First-principles data

[optB88-vdW//r²SCAN+rVV10] a-HfO2 slab with 6.7 surface OH per nm², reaction [CH3S]* + HfCl4 → Cl* + [CH3S]HfCl3 at a full inhibitor layer of methanethiol (bound by MeSH + OH* → CH3S* + H2O; 3.3 per nm²), less one molecule per cell,, simulation cell cross-section 1.19 nm² (remark: not checked against measurements; from a constrained structure, not a true saddle; one patch of a glass that a learned potential made; the true top may be higher): apparent activation energy relative to the separated reactants = -0.82 eV